Computed values

When gaseous BiPh2⁻ (anion of: diphenylbismuth) is calculated with ωB97M-V//ωB97X-D3(BJ), the ground-state 2S + 1 value is 1.